DFT results

short-circuited metal-ferroelectric-metal capacitor with (001)-oriented Pca21 Hf0.5Zr0.5O2 and RuAl(110) electrodes, 8 cation planes thick, ordered alloy, CsCl-type RuAl strained to fit the film, abrupt single-domain model, polarization counted from cubic fluorite, with 1/2 O added for each outermost cation at its top interface, polarized toward the top interface; HSE06 band edges on the r²SCAN+rVV10 line-up (remark: this method missed its lab check); electron barrier (interface that the polarization points away from) 2.03 eV; electron barrier (interface that the polarization points toward) 2.06 eV; hole barrier (interface that the polarization points away from) 3.73 eV; hole barrier (interface that the polarization points toward) 3.70 eV
wurtzite GaN (0001) film sandwiched between short-circuited NiO2-terminated LaNiO3(001) electrodes, 8 cation planes thick, cubic perovskite LaNiO3 strained to fit the film, single domain; PBEsol on r²SCAN+rVV10 geometries (remark: the same calculation in HSE06 missed its lab check; an electrode reconstructed; an interface reacted; sensitive to spin; in GaN, electron barriers came out too high and hole barriers too low); electron barrier (interface that the polarization points away from) 0.92 eV; electron barrier (interface that the polarization points toward) 0.87 eV; hole barrier (interface that the polarization points away from) 1.00 eV; hole barrier (interface that the polarization points toward) 1.05 eV
a shorted capacitor of wurtzite Al0.86Sc0.14N (0001) between W-ended WN(0001) electrodes, 8 cation planes thick, ordered alloy with zigzag chains of the rarer cation, NiAs-type WN strained to fit the film, abrupt single-domain model; PBEsol with a finer k-mesh on r²SCAN+rVV10 geometries (remark: the same calculation in HSE06 missed its lab check); electron barrier (interface that the polarization points away from) 1.10 eV; electron barrier (interface that the polarization points toward) 1.81 eV; hole barrier (interface that the polarization points away from) 2.31 eV; hole barrier (interface that the polarization points toward) 1.61 eV
shorted MIM capacitor with a wurtzite AlN(0001) dielectric and Al(111) electrodes, 12 cation planes thick, fcc Al strained to fit the film, abrupt single-domain model; PBEsol on r²SCAN+rVV10 geometries (remark: the same calculation in HSE06 missed its lab check; an electrode reconstructed); electron barrier (interface that the polarization points away from) 1.80 eV; electron barrier (interface that the polarization points toward) 1.90 eV; hole barrier (interface that the polarization points away from) 2.42 eV; hole barrier (interface that the polarization points toward) 2.33 eV